Calculated properties

Measurements on LuF3 (orthorhombic, Pnma) at ambient pressure find a density of 8.3 g/cm³ (298 K). When LuF3 (P-3m1) (at 4 gigapascals) is calculated with PBEsol, the density ρ is 7.585 g/cc and the relative volume change is -3.794 %.
We ran PBEsol on ordered NaTa0.5Nb0.5O3 (R3) and found that its density ρ is 5.808 g/cc, its mean nearest-neighbour distance is 2.020 Å, its length of lattice vector a is 5.492 Å, its lattice parameter c is 13.65 Å and its avg. NN distance at the Na site (6 neighbors) is 2.505 Å.